Calculated properties

| Compound | Case | Method | Remark | Thermochemical threshold E_th(0 K) [eV] |
|---|---|---|---|---|
| gas-phase dissociative ionization e⁻ + CuCp(thf) → CuCp⁺ + THF + 2 e⁻ | thf: tetrahydrofuran | r2SCAN-D4//ωB97X-D3(BJ) | not checked against measurements | 8.65 |
| dissociative electron ionisation of an isolated CHI3 molecule into CI3⁺, atomic hydrogen and 2 outgoing electrons | - | ωB97M-V//ωB97X-D3(BJ) | - | 11.43 |
| gas-phase dissociative attachment (e + Nb(NH2) → NH2 + Nb⁻) | - | B2GP-PLYP-D3(BJ)//ωB97X-D3(BJ) | not checked against measurements; an atom's spin-orbit lowering may be too small | 3.23 |
| the gas-phase ion-pair formation e⁻ + ZrOI → ZrI⁺ + O⁻ + e⁻ | - | ωB97M-V//ωB97X-D3(BJ) | not checked against measurements | 12.77 |
| reaction MgH(CH=CH2)(g) + e⁻ → MgH(g) + C2H3⁻(g) | - | B2GP-PLYP-D3(BJ)//ωB97X-D3(BJ) | not checked against measurements | 2.45 |
| gas-phase dissociative ionization e⁻ + MgEt(NH2) → Mg(NH2) + C2H5⁺ + 2 e⁻ | - | CCSD(T)//ωB97X-D3(BJ) | not checked against measurements | 10.54 |
| the gas-phase ion-pair formation e⁻ + CrO2Br2 → CrOBr2⁺ + O⁻ + e⁻ | - | PBE0-D3(BJ)//ωB97X-D3(BJ) | not checked against measurements; the double hybrid and the other functionals disagree | 12.36 |
| dissociative (e,2e) reaction of gas-phase SiHCl2I leading to neutral SiHClI and the Cl⁺ ion | - | B2GP-PLYP-D3(BJ)//ωB97X-D3(BJ) | not checked against measurements | 17.41 |
| the gas-phase dissociative electron attachment e⁻ + Cu(acac)(N2) → Cu(acac)⁻ + N2 | acac: acetylacetonato | ωB97M-V//ωB97X-D3(BJ) | not checked against measurements | 0.35 |
| dissociative (e,2e) reaction of gas-phase Si(O)H2 leading to neutral Si(O)H and the H⁺ ion | - | B2GP-PLYP-D3(BJ)//ωB97X-D3(BJ) | not checked against measurements | 17.01 |
| reaction C2HF5(g) + e⁻ → CF3⁻(g) + CHF2⁺(g) + e⁻ | parent molecule: pentafluoroethane | CCSD(T)//ωB97X-D3(BJ) | not checked against measurements | 11.03 |
| the gas-phase dissociative ionization e⁻ + POI2 → PI2 + O⁺ + 2 e⁻ | - | PBE0-D3(BJ)//ωB97X-D3(BJ) | not checked against measurements | 18.63 |
| capture of a free electron by vapor-phase W(CO)5(NH3) with dissociation to W(CO)5⁻ + NH3 | - | ωB97M-V//ωB97X-D3(BJ) | not checked against measurements | -0.69 |
| the gas-phase dissociative electron attachment e⁻ + SiMe2(NH2)2 → SiMe2(NH2) + NH2⁻ | - | B2GP-PLYP-D3(BJ)//ωB97X-D3(BJ) | not checked against measurements | 3.97 |
| capture of a free electron by vapor-phase Zr(NCO)4 with dissociation to Zr(NCO)3⁻ + NCO | - | ωB97M-V//ωB97X-D3(BJ) | not checked against measurements; a ground state's spin is unsure | 3.58 |
| gas-phase dissociative ionization e⁻ + Zn(nBu) → Zn⁺ + nBu + 2 e⁻ | - | PBE0-D3(BJ)//ωB97X-D3(BJ) | not checked against measurements | 9.79 |